Computed values

As2 Ni1 O4 (space group P42/mbc) | r²SCAN+U | mean surface energy of the equilibrium shape: 0.44 J/m² | share of the equilibrium shape on its main form of face: 52 % | flatness of the equilibrium shape: 1 | elongation of the equilibrium shape: 1.85 | sphericity of the equilibrium shape: 0.86 | formation energy of a 5 nm particle: -1.306 eV per atom